Computed values

| Crystal | Symmetry | Case | Theory | Remark | Result |
|---|---|---|---|---|---|
| a single Pb adatom on Pd(111) | - | - | transition-state theory on r2SCAN+rVV10 with PBEsol's prefactor | this method missed its lab check on barriers; the slab's magnetism may be an artefact; only a scale, as the barrier is under 3 kT | per-path rate constant for hopping in the lowest-barrier direction at 250 °C 9.8e+10 s⁻¹; per-path rate constant for hopping in the lowest-barrier direction at 400 °C 1.7e+11 s⁻¹ |
| Mg in place of one Ru atom 4.4 Å below the Ru(10-11) surface | - | - | rev-vdW-DF2 | this method missed its lab check on pure metals | energy to replace one ruthenium atom with magnesium using the elemental solids as reservoirs 0.62 eV |
| alpha-quartz silica | - | pair made of interstitial fluorine and an aluminum substitutional on silicon (F_i–Al_Si), total magnetic moment 1 μB for q = +1 and 0 μB for q = 0 | r2SCAN + one-dimensional multiphonon theory with HSE06 coupling | the same atoms are lower as another defect; one charge would lose its carrier to a band; depends on the cell's size; such values missed their lab check badly, and real capture can be far faster | direct MPE hole capture cross section at 300 K (initial charge 0) 4.9e-19 cm² |
| Ni2/4H-SiC(0001):H (one H on each top-layer Si) | - | lowest-energy configuration found, surface reaction allowed | rev-vdW-DF2 | the same calculation in r2SCAN+rVV10 missed its lab check; it reacts with the surface, and a lower structure may well be missing | binding energy per atom relative to isolated adatoms (positive = bound) 0.31 eV; E_form per atom (vs. bulk metal) 1.54 eV |
| clean Ti(0001) | - | ordered monolayer of the amine C4H11N (R-NH2 → RNH2*, R = butyl) | optB88-vdW on rev-vdW-DF2 geometries | this kind of calculation missed its lab check; r2SCAN+rVV10's magnetism here may be an artefact; at one density or more, without spin, though the layer may be magnetic | most favourable monolayer density in terms of energy per molecule (of 3.85, 4.49 and 5.39) 3.85 molecules/nm² |
| a-InGaO (In:Ga = 2:1) | - | O atom (bonded to 2 In and 1 Ga at 1.87 to 2.19 Å), defect-free quenched configuration #5 | HSE06 on r2SCAN geometries | such values missed their lab check; a learned potential made the glass | C_Q(¹⁷O) 4.66 MHz |
| reaction Ir(MeCp)(cod)* → Ir(cod)* + (MeCp)* on Ir(100) | - | cod: 1,5-cyclooctadiene | RPBE//rev-vdW-DF2 | this method puts whole depositions too far uphill | energy of reaction with all species adsorbed separately -3.33 eV |
| interstitial O near the Ge(001)/HfO2 interface | - | 1.1 Å into the Ge from interface 1, the upper (001) face of Ge against HfO2, bonded to 2 Ge at charge +2, bonded to 1 Ge + 1 Hf at charge -2 | HISS | one site in one model; includes a wider rearrangement of the stack; not converged with the cell's size; the same calculation in HSE06 missed its lab check | Et − Ev (+2/0), Ge 0.61 eV |
| H diffusion toward the bulk at the W(100) surface | - | θ_H = 1.2 atoms/nm², lowest surface minimum → lowest subsurface minimum ≤ 2.15 Å deep | BEEF-vdW on rescaled rev-vdW-DF2 geometries | the same calculation in rev-vdW-DF2 missed its lab check | overall classical barrier height (ZPE excluded) 1.72 eV |
| thermal ALD of NiSi on Ni/Si-terminated NiSi(111) from Ni(dmap)2, then SiH3Cl | - | doses: 10 Pa for 2 s then 100 Pa for 10 s, with 5 s purges, dmap: 1-dimethylamino-2-propoxide | a mean-field microkinetic model on optB88-vdW//rev-vdW-DF2 (worse than guessing on published processes) | this model missed its lab check; the precursor already loosens a ligand as it lands; the model has no sink for the precursor's carbon, so any that stays limits growth; saturation is unsure, as dense layers rebuild the surface; no growth of NiSi, with solid SiO2 favoured; that may be false, as this functional puts deposition too far uphill | net Ni gain per ALD cycle at a substrate temperature of 400 °C 0.00 atoms/nm²; net Si gain per ALD cycle at a substrate temperature of 400 °C 0.00 atoms/nm² |
| monoclinic (P21/c) ZrO2 with Sc on 3.12% of the cation sites and Cl on 1.56% of the anion sites | - | stress-free, one quasi-random Zr31ScO63Cl cell | HSE06 on r2SCAN+rVV10 geometries | not checked against measurements | HOMO offset relative to the polar orthorhombic Pca2_1 phase, with levels aligned at the anions -0.06 eV; ΔEC relative to the polar Pca21 phase (aligned at the anions) -0.20 eV |
| cubic O3Sc2 | Ia-3 | scandium-site sodium, on the 8a site with 6 O neighbours at a mean 2.12 Å | DD-RSH-CAM | a charge may not be stable | emission bandwidth at 300 K for electron capture by a center of charge -1 0.78 eV |
| bixbyite In2O3 | Ia-3 | C on O's site next to F on O's site, charge 0, spin 1/2, about C1 symmetry, nucleus: O with 4 In at 2.13 to 2.22 Å, 3.42 Å from the atom with the most spin | r2SCAN on HSE06 geometries | this charge is never the stable one | e²qQ/h for ¹⁷O 1.34 MHz; Voronoi atomic spin population ρ 0.032 electrons |
| monoclinic zirconia | - | barium substitutional on zirconium (Ba_Zr), charge -1, spin 1/2, about C1 symmetry, nucleus: Zr with 7 O at 1.99 to 2.36 Å, 2.29 Å from the atom with the most spin | PBEsol on HSE06 geometries | this charge is never the stable one; the isotropic part is numerically unsure by about 3 MHz; the isotropic part lacks core polarization | isotropic hyperfine parameter a for zirconium-91 9.57 MHz |
| SiH3CH3/IrSi(011) (b < a < c setting, Si-terminated) with 7.6 Si/nm² preadsorbed | - | slab area 1.57 × 10⁻¹⁴ cm² per cell | optB88-vdW//rev-vdW-DF2 | the same calculation in rev-vdW-DF2 missed its lab check on clean surfaces | surface binding energy of the adsorbate, Eb (negative if bound) -0.45 eV |
| diffusion of the pair of substitutional Cl and a vacancy on Ni sites along the Σ9 (221)[1-10] symmetric tilt grain boundary in CsCl-type NiAl | - | - | PBEsol | not checked against measurements; the defect's lowest form includes an antisite, and might come apart; a path might leave an antisite behind; a lower path may exist | migration barrier Em, [1-10] direction 2.33 eV; migration barrier Em, [11-4] direction 2.92 eV; minimum migration barrier over directions, relative to the bulk value -0.46 eV; migration barrier in the easiest direction minus the bulk's, plus the segregation energy -1.87 eV |
| bare (10-10) face of GaN | - | F atom (bonded to Si, and to Ga of the surface; F-Si 1.92 Å, F-surface Ga 1.92 Å) of intact adsorbed SiF4, surface coverage 1.01 nm⁻² | HSE06 ΔSCF on r2SCAN+rVV10 geometries | not checked against measurements; partly dissociated, with a bond stretched by over 18% | EB(F 1s) − EB(F 1s, F bonded to Si in SiF4 gas) -4.05 eV |
| ferroelectric lithium niobate | - | manganese substitutional on lithium (Mn_Li) | HSE06 | a less sure level; this method missed its lab check on levels | photoluminescence linewidth at 300 K for recombination of a valence-band hole with the defect in charge state +1 0.82 eV |
| one F guest atom on a free-standing graphene sheet with a one-ring, six-atom pore whose 6 pore-edge carbons each hold one H | - | - | RPBE-D3(0) on r2SCAN+rVV10 geometries | r2SCAN+rVV10 missed the one such barrier measured; the top is no saddle, but the path's highest minimum; partly strain, at r2SCAN+rVV10's lattice constant | energy relative to an adatom on the pristine sheet, at the transition state for passing through -1.17 eV |
| a-InZnO (In:Zn = 1:3) | - | O atom (neighbours Zn at 1.95 Å (which has 4 O), Zn at 2.03 Å (5 O), Zn at 2.11 Å (4 O), In at 2.19 Å (5 O); 1.75 Å from the defect) at an O vacancy (charge +2; the missing O was bonded to 1 In and 2 Zn; nearest metals Zn at 2.2 Å, In at 2.2 Å, Zn at 2.2 Å, Zn at 2.5 Å and Zn at 2.8 Å), broadened by 1 eV, energy scale aligned to the experimental peak of ZnO | LAK with a full core hole on r2SCAN geometries | not checked against measurements; a learned potential made the glass | O K-edge absorption intensity at the top of peak 1 of 4 (as a cross section) 0.99 Mb; cross section at the 2nd of 4 maxima in the O K-edge NEXAFS 0.79 Mb; oxygen K-edge X-ray absorption cross section at peak 3 of 4 0.76 Mb; maximum cross-section of the 4th of 4 peaks in the O K-edge absorption spectrum 0.53 Mb |
| dissociation of adsorbed MoO2Cl2 into adsorbed MoOCl2 and O on Al-precovered Mo(110) (14.3 Al atoms per nm²) | - | slab area 1.12 × 10⁻¹⁴ cm² per cell | harmonic transition-state theory on r2SCAN+rVV10//rev-vdW-DF2 | the same calculation in rev-vdW-DF2 missed its lab check on clean surfaces' barriers; may be too fast, as any rise to the separated fragments isn't counted | log10 of the fraction of gas-phase collisions with the surface that lead to reaction at 300 °C 0.0 |
| ALD surface step H2O2* + Cl* → OOH* + HCl* on Rh(111) with 6.0 nm⁻² of preadsorbed Cl | - | slab area 1.01 × 10⁻¹⁴ cm² per cell | r2SCAN+rVV10//rev-vdW-DF2 | the same calculation in rev-vdW-DF2 missed its lab check on clean surfaces' barriers; an adsorbed state may be short-lived; only an estimate, as no saddle converged; the slab's lower magnetic state isn't used; the top lies below the separated reactants or products | transition-state energy relative to the separately adsorbed reactants 0.99 eV; reverse activation barrier from the separately adsorbed products -0.10 eV |
| gaseous La(NH2)(NMe2)2 | - | name: amidobis(dimethylamido)lanthanum | ωB97M-V//ωB97X-D3(BJ) | - | N 2p character of the orbital vacated on vertical ionization 73 %; H 1s character of the orbital vacated on vertical ionization 18 %; La 5d character of the orbital vacated on vertical ionization 4 %; r_rms of the orbital vacated on vertical ionisation 1.9 Å |
| wurtzite aluminum nitride | - | vanadium substitutional on aluminum, charge 0, spin 1, about C3v symmetry, nucleus: Al with 4 N at 1.88 to 1.90 Å, 3.13 Å from the atom with the most spin, mean of 6 alike | HSE06 | the isotropic part lacks core polarization | a_iso(²⁷Al) 7.53 MHz; axial part b of the aluminum-27 hyperfine interaction (A∥ = A_iso + 2b) 0.83 MHz |
| a single Si adatom on Si(100)-(2×1), with one H on each dimer atom | - | - | r2SCAN+rVV10 | - | shortest interatomic distance to H at the top of the lowest hopping barrier 1.49 Å; Δz from the clean surface's topmost atom, at the saddle point of the hop with the lowest activation energy -0.47 Å; unsigned Hirshfeld spin moment of the adatom in the transition state for the easiest hop 0.00 Bohr magnetons |
| cubic Y2O3 | Ia-3 | Ge on Y's site next to a vacancy of O, charge +1, on the Y site with 6 O at 2.25 to 2.33 Å, atom: O with 1 Ge at 1.92 Å and 3 Y at 2.34 to 2.41 Å, 1.9 Å from the defect | HSE06 ΔSCF on r2SCAN geometries | such values missed their lab check | ΔBE(O 1s) vs. defect-free bulk 0.58 eV |
| Al7GaN8 | Cm, no. 8 | scandium substitutional on gallium (Sc_Ga), ordered alloy, chemical potentials referenced to the elemental phases | HSE06 | a hybrid suits this metal reservoir poorly; not checked against measurements | midgap formation energy -1.82 eV; most stable charge state with the Fermi level at midgap 0.00 e; ΔEf(q = 0) with the Fermi energy at the VBM -1.82 eV |
| gas-phase dissociation NbO(OH)(OiPr)2 → NbO(OH)(OiPr) + OiPr | - | - | ωB97M-V//ωB97X-D3(BJ) | not checked against measurements | BDE(0 K) 4.68 eV |
| single Co adatom on Al(111) with 0.25 ML Pt substituted into the top layer | - | - | r2SCAN+rVV10 | a lower site may have been missed; the adatom is metastable, as it's lower once it enters or rearranges the surface; functionals disagree on its spin; the added element's arrangement is assumed | adatom–surface-atom exchange energy -1.871 eV |
| bilayer ZnCl2 with CdI2-type layers stacked antiparallel in AbC AcB order | - | site order: bottom to top, uppercase = anion | r2SCAN+rVV10 | not checked against measurements | Δφ (electrostatic potential in vacuum, above minus below) -2.5 mV; average electrostatic potential at the top-layer atoms relative to the bottom-layer atoms -1.8 mV; electron transfer from the bottom layer to the top layer -0.02 ×10¹² cm⁻² |
| hydrogen interstitial defect in a-In-Ga-O, In/Ga = 1/1 | - | number of atoms: 180, sample index: 8 | HSE06 + transition-state theory with r2SCAN prefactors | a learned potential made the glass; the activation energy is too high, to judge by measurements | base-10 logarithm of the diffusivity prefactor D0 in cm²/s in the +1 charge state, 100–400 °C -1.0 |
| β-silicon nitride | P63/m, no. 176 | pair made of a titanium substitutional on silicon and a carbon substitutional on silicon (Ti_Si–C_Si), charge +1, spin 1/2, about C1 symmetry, nucleus: C with 3 N at 1.36 to 1.39 Å, part of the defect, 2.6 Å from the atom with the most spin | r2SCAN on HSE06 geometries | in a test radical the isotropic part was over 25% off the all-electron value | isotropic ¹³C hyperfine coupling constant 0.40 MHz; dipolar part of the ¹³C hyperfine interaction, (A∥ − A_iso)/2 0.86 MHz |